| Crystal | Space group | Case | Method | Remark | Result |
|---|---|---|---|---|---|
| OsSrO<sub>5</sub> | No. 57 | - | r2SCAN+rVV10 | - | magnetic moment 0.0 μB per atom |
| ZnGaAlSe4 | I-4 | - | r2SCAN+rVV10 | - | formation energy -0.9 eV per atom |
| RhCaF<sub>5</sub> | No. 15 | - | r2SCAN | - | density 3.82 g/cm³; energy above competing phases 33 meV/atom; cohesive energy 4.52 eV/atom |
| K2NiF4-type potassium tetrafluorozincate | - | - | r2SCAN+rVV10 | - | magnetic moment 0.0 μB per atom |
| IrCaSi<sub>3</sub> | No. 107 | - | r2SCAN | - | formation energy -0.7 eV per atom |
| LiAc2TaO6 | R-3 | - | r2SCAN | - | volume 13 Å³ per atom |
| Al<sub>4</sub>La<sub>3</sub>BaGe<sub>2</sub> | No. 38 | (001)-oriented surface | PET-MAD | - | transition-state energy for splitting NH3 by a learned potential, which relaxed the structures -0.11 eV; adsorption energy of whole NH3 by a learned potential, which relaxed the structures -0.86 eV; energy of NH3's fragments side by side by a learned potential, which relaxed the structures -1.51 eV |
| arsenic-doped ZnTe with a dopant concentration of 10^16.9 cm⁻³, grown at 450 °C and anion share 0.3 | - | - | VASP (PBEsol with hybrid band edges) | in holes, at the solubility limit | log10 of the doping limit per cm³ 17.67 |
| beta-MnO<sub>2</sub> | No. 136 | - | r2SCAN | - | overpotential of oxygen evolution 0.90 V; free energy of the step from OH to O 2.13 eV; free energy of adsorbed OH 1.20 eV; distance from 1.6 eV of the free energy of the step from OH to O 0.53 eV |
| Ga<sub>3</sub>InSb<sub>4</sub> on AlGa<sub>2</sub>InSb<sub>4</sub> (ε = +0%) with cation-first stacking | - | - | HSE06 with PBE spin-orbit shift and PBE potential alignment | positive if it keeps its carrier in the second material | valence band offset -0.106 eV; conduction band offset -0.232 eV |
| Zr<sub>2</sub>ON<sub>2</sub> | No. 45 | pair: N O | PET-MAD, in a cluster expansion on structures that the potential relaxed and DFT didn't | - | share of antisites at 1000 K by a learned potential's cluster expansion 66.7 %; ordering energy by a learned potential's cluster expansion 14 meV per atom |
| Ru: the Ru(0001) surface with 4 N added, structure b5dd9d | - | - | r2SCAN | - | energy from the start -0.87 eV |
| Rh<sub>2</sub>AcSi<sub>2</sub> | No. 139 | - | r2SCAN | - | formation energy -1.0 eV per atom |
| Co<sub>2</sub>YB<sub>2</sub> | No. 139 | - | r2SCAN+rVV10 | - | density 6.51 g/cm³; cohesive energy 5.92 eV/atom; states at Fermi level 0.30 per eV per atom |
| sulfur in +1.3%-strained Al<sub>48</sub>N<sub>48</sub> | - | - | VASP (PBEsol, Makov-Payne) | - | (+/−) depth -0.289 eV; correlation energy U 0.694 eV; optical ionisation energy 0.488 eV |
| WSiO5 | P321 | - | r2SCAN+rVV10 | - | calculated band gap 2.7 eV |
| PbNbS2 | P-3m1 | (0001) surface | r2SCAN | - | surface energy 0.1 J/m² |
| InScSeBr<sub>2</sub> | No. 62 | (101)-oriented surface | r2SCAN+rVV10 | - | semilocal ionisation energy 5.94 eV; semilocal electron affinity 4.24 eV |
| silicon dimer functionalized with H<sub>3</sub>C– (left) and –OH (right) at a strain of −1% | - | - | VASP (PBE, initial state) | - | O 1s shift 0.23 eV; Si 2p shift of the left atom 0.02 eV |
| CeEuRu6B4 | Pmmm | - | r2SCAN | - | magnetic moment 0.5 μB per atom |
| Ga<sub>4</sub>Pd<sub>3</sub> | No. 166 | - | r2SCAN | - | magnetic moment 0.0 μB per atom |
| Au2ZrAl | Fm-3m | (110) surface | r2SCAN | - | work function 4.6 eV |
| GeRuSe | No. 61 | - | r2SCAN+rVV10 | - | volume 17 Å³ per atom |
| C-containing Si(001) at +2.4% strain in equilibrium with a reservoir of As at Δμ = −0.38 eV | - | - | r2SCAN | - | surface energy 0.894 J/m²; clearing potential -0.909 eV; mean surface stress 1.99 N/m; distance to a phase boundary 0.49 eV |
| Pd<sub>2</sub>ZrP<sub>2</sub> | No. 164 | - | r2SCAN | - | formation energy -0.9 eV per atom |
| Br\|Si2\|H at −2.5% strain with 25×10¹² electrons per cm² | - | - | r2SCAN | - | Stark shift of the gap 23 meV |
| AlGa<sub>3</sub>Sr<sub>2</sub> | No. 187 | - | r2SCAN | - | volume 26 Å³ per atom |
| Mg<sub>2</sub>KCsF<sub>6</sub> | No. 187 | - | r2SCAN | - | magnetic moment 0.0 μB per atom |
| Ru<sub>2</sub>ScSb | No. 225 | (111)-oriented surface | r2SCAN+rVV10 | - | surface energy 2.6 J/m² |
| YHTe | No. 187 | - | r2SCAN+rVV10 | - | magnetic moment 0.0 μB per atom |
| Cu: the Cu(100) surface with 1 Cu and 2 Si added, structure f45df7 | - | - | Our DFT code (PBEsol) | - | energy from the start -0.10 eV |
| PtNa<sub>2</sub>O<sub>2</sub> | No. 71 | - | r2SCAN | - | calculated band gap 2.0 eV |